Computed values

We ran DFT (r2SCAN) on Sc on Hf's site next to a vacancy of O in monoclinic HfO2 (P21/c) (charge -1, on the O site with 4 Hf at 2.14 to 2.25 Å) (remark: such values missed their lab check) and found that its O 1s XPS binding energy shift from the pristine host (initial-state approximation, one atom 2.1 Å away from the defect center) is -0.39 eV, its O 1s XPS binding energy shift from the pristine host (initial-state approximation, one atom 2.2 Å away from the defect center) is -0.43 eV, its O 1s ΔBE (initial state, defective minus perfect crystal, 2-atom average at 2.3 Å from the defect center) is -0.43 eV, its O 1s XPS binding energy shift from the pristine host (initial-state approximation, one atom 2.9 Å away from the defect center) is -0.12 eV, its O 1s XPS binding energy shift from the pristine host (initial-state approximation, one atom 3.0 Å away from the defect center) is -0.43 eV and its O 1s XPS binding energy shift from the pristine host (initial-state approximation, one atom 3.1 Å away from the defect center) is -0.21 eV.